First-principles data

## HfSn3S8 [P2]
PET-OMAD-S (machine-learned potential) results
ΔHf: -0.57 eV atom⁻¹

## Y2TeH4 [#166]
r2SCAN+D3(BJ) results
remark: doubtful
hole conductivity effective mass (directional harmonic mean): 0.154 m_e

## B4P2AsSb [#115]
r²SCAN results
hole conductivity effective mass (directional harmonic mean): 0.240 m_e
Hill shear modulus: 134.7 GPa
Hill Young's modulus EH: 307.6 GPa
single-crystal elastic constant C11: 339.4 GPa
single-crystal elastic constant C12: 19.65 GPa

## B2BrI5 [#6], at 2 GPa
r2SCAN+D3(BJ) results
theoretical bandgap: 2.65 eV